Crystal & Symmetry & Functional & Result \\
\hline
Ba$_2$BiInO$_6$ & C2/m, no. 12 & DFT-r2SCAN & crystal density 7.61 g cm⁻³; decomposition energy ΔE$_d$ (compound minus competing phases) -34 meV per atom; atomisation energy per atom 4.72 eV atom⁻¹ \\
EuSb11As12Te35I & Cm & r²SCAN+rVV10 & formation energy from the elements -0.11 eV atom⁻¹ \\